Calculated properties

CsRbTc2Cl6 (Fm-3m) was studied in HSE, where its site magnetic moment (max.) equals 3.75 Bohr magnetons, its μ<sub>0M</sub> equals 0.00 T and its E(lowest non-FM order) − E(FM) equals -219 meV per magnetic atom.